According to HSE, YZn4Ga (Cmmm) has a mean density of states in a window of roughly ±0.2 eV centred on E_F of 0.191 states/eV per atom. At the OFR2 level, TiW2NiSi4 (Pm) shows a mean density of states in a window of roughly ±0.2 eV centred on E_F of 0.640 states/eV per atom. At the r²SCAN level, MgLu3Rh3Cu2 (Amm2) shows a mean density of states in a window of roughly ±0.2 eV centred on E_F of 0.396 states/eV per atom. At the GGA-PBEsol level, GaCoF6 (R-3) (uniaxial strain ∥ [0001]: -0.75%) shows a mean density of states in a window of roughly ±0.2 eV centred on E_F of 0.767 states/eV per atom, a degree of spin polarisation around E_F of -100 %, a max. atomic spin moment m_s of 3.111 μB, an energy difference ΔE with respect to the unstrained lattice of 0.221 meV atom⁻¹ and an axial stress under uniaxial loading (tensile positive) of -0.670 GPa. According to HSE, Sc2C (discandium carbide) (P-3m1) (-2.25% biaxial strain in (0001), no Poisson relaxation) has a mean density of states in a window of roughly ±0.2 eV centred on E_F of 0.487 states/eV per atom, a ⟨v_F⟩ of 2.755 10⁵ m/s, an energy difference ΔE with respect to the unstrained lattice of 15.61 meV atom⁻¹ and an avg. in-plane stress (+ = tension) of -6.543 GPa. At the BEEF-vdW level, TiV2TaSi4 (Pmm2) (remark: doubtful) shows a mean density of states in a window of roughly ±0.2 eV centred on E_F of 0.597 states/eV per atom. At the GGA-PBEsol level, Mg3La3Pt2Li (P-62m) shows a mean density of states in a window of roughly ±0.2 eV centred on E_F of 0.705 states/eV per atom. At the r²SCAN level, MoCoGaC (P-3m1) shows a mean density of states in a window of roughly ±0.2 eV centred on E_F of 0.392 states/eV per atom. At the vdW-DF-C09 level, HfZrVS6 (R3) shows a mean density of states in a window of roughly ±0.2 eV centred on E_F of 0.548 states/eV per atom, a degree of spin polarisation around E_F of 96.67 % and a max. atomic spin moment m_s of 1.142 μB. At the r²SCAN level, TaWIrNi5 (Amm2) shows a mean density of states in a window of roughly ±0.2 eV centred on E_F of 0.632 states/eV per atom. According to HSE, L12 Pt3In (Pm-3m) has a mean density of states in a window of roughly ±0.2 eV centred on E_F of 0.525 states/eV per atom and a ⟨v_F⟩ of 5.667 10⁵ m/s. According to r²SCAN, ordered V3Ge0.5Si0.5 (Pm-3) (under 6 GPa) has a mean density of states in a window of roughly ±0.2 eV centred on E_F of 1.400 states/eV per atom. According to BLYP, MgY (Pm-3m) (at the lattice parameters of MgLa) has a mean density of states in a window of roughly ±0.2 eV centred on E_F of 1.441 states/eV per atom, a ⟨v_F⟩ of 2.674 10⁵ m/s, a Hill-averaged shear modulus G_H of 13.44 GPa, a Hill Young's modulus E_H of 33.01 GPa, a C11 of 26.96 GPa and a C12 of 16.82 GPa. In the lab, unstrained MgY (Pm-3m) shows a shear modulus of 26.8 GPa (Voigt average from measured stiffnesses), a C11 of 53.3 GPa and a C12 of 36.4 GPa. At the r2SCAN+rVV10 level, cubic LaCuO3 shows a mean density of states in a window of roughly ±0.2 eV centred on E_F of 0.218 states/eV per atom. At the HSE level, Y2OsPt3Si4 (P-4m2) (+2.4% biaxial strain in the (001) plane) shows a mean density of states in a window of roughly ±0.2 eV centred on E_F of 0.237 states/eV per atom, an energy difference ΔE with respect to the unstrained lattice of 16.94 meV atom⁻¹ and an avg. in-plane stress (+ = tension) of 6.545 GPa. According to GGA-PBEsol, LaPtGaN (P4/nmm) has a mean density of states in a window of roughly ±0.2 eV centred on E_F of 0.320 states/eV per atom.